## HfV3Al2C2 (space group P3m1, no. 156)
GGA-PBEsol results
density of states within about 0.4 eV of the Fermi level: 0.520 states/eV per atom

## SrCO3 (space group Ama2, no. 40), Si_C, 1 in every 6 substituted
GGA-PBEsol results
calculated widest gap near the Fermi level: 4.271 eV
calculated gap between filled and empty levels: 4.271 eV

## HfTiW14 (space group Cmmm), neutral W vacancy (site 2 of 6), 32-atom cell
r2SCAN meta-GGA results
mean outward shift of the defect site's first shell of neighbours: -0.041 Å
largest shift of a host atom: 0.052 Å

## Ta3W3C2N4 (space group P3m1, no. 156), vanadium atom occupying a W lattice site (site 2 of 3), 16.7% V-doped
PBEsol+DMFT results
largest lasting moment of a d shell in the paramagnet: 0.179 μB
largest instantaneous moment of a d shell: 1.717 μB

## Cd3Se2Te (space group Imm2, no. 44), (010) surface, film thickness 19.8 Å
r2SCAN+SOC results
electron affinity: 4.38 eV

## AlB2-type MgB2 (space group P6/mmm), Sc substituting for Mg, 1 in 24
r2SCAN meta-GGA results
density of states within about 0.4 eV of the Fermi level: 0.208 states/eV per atom

## CdHgZn2S4 (space group P-42m, no. 111), Ag_Zn, 1 in every 8 substituted
r2SCAN meta-GGA results
lattice constant a: 5.639 Å
lattice constant c: 5.704 Å
mean distance from the doped site to its 4 nearest neighbours: 2.504 Å
change in volume per atom: 0.976 %

## SrCuSn2 (space group Cmcm, no. 63), (001) surface, film thickness 4.5 Å
GGA-PBEsol results
density of states within about 0.2 eV of the Fermi level: 0.797 states/eV per atom

## TaFePt2 (space group P4/mmm, no. 123), V_Pt⁰, 32-atom supercell
r2SCAN meta-GGA results
density of states within about 0.4 eV of the Fermi level: 0.666 states/eV per atom
spin polarisation near the Fermi level: -6.30 %
net spin moment of the cell: 11.97 μB
largest spin moment on one atom: 2.482 μB

## minium (Pb3O4), Cd_Pb (6-fold site), 1 in every 12 substituted
GGA-PBEsol results
remark: doubtful: the moment doesn't fit the electron count, so bands are partly filled on this k-mesh
net spin moment of the cell: 0.740 μB
largest spin moment on one atom: 0.074 μB

## Pd2Si (space group P31m, no. 157)
optB88-vdW results
density of states within about 0.4 eV of the Fermi level: 0.229 states/eV per atom

## HfZrVTe4Se2 (space group P1)
HSE06+D3(BJ) results
net magnetic moment: 0.17 μB per atom

## MnCoAlB2 (space group Amm2, no. 38)
N12 results
density of states within about 0.2 eV of the Fermi level: 0.571 states/eV per atom

## InAl4Sb5 (space group I-4), (100) surface, 4.9 Å film
GGA-PBEsol results
surface energy: 0.87 J/m²

## SrB2C2 (space group P4/mbm, no. 127), (100) surface, film thickness 13.5 Å
r2SCAN+D3(BJ)-ATM+SOC results
electron affinity: 3.98 eV

## FeCo4Ni (space group P3m1, no. 156), (11-20) surface, film thickness 4.9 Å
MEAM (force field) results
surface energy: 2.10 J/m²